Calculated properties

bare W(110) versus amorphous Si3N4 with 4.3 NH2 and 4.3 NH per nm², initial uptake of bis(cyclopentadienyl)dihydridomolybdenum after the inhibitor aniline (100 Pa; a layer with a one-molecule gap in each cell wherever it stays), precursor at 10 Pa | transition-state theory on r2SCAN+rVV10 (no better than guessing on published processes) (remark: this method missed its lab check on sticking probabilities; first steps on ideal surfaces, not a film's selectivity; one patch of a glass that a learned potential made; the slab has a lower form; this approach missed its lab check on selectivity; uptake on W(110) may be too high) | log10 uptake rate on W(110) minus log10 uptake rate on Si3N4 at 150 °C: 21.8 | log10 uptake rate on W(110) minus log10 uptake rate on Si3N4 at 250 °C: 18.7 | log10 uptake rate on W(110) minus log10 uptake rate on Si3N4 at 350 °C: 16.6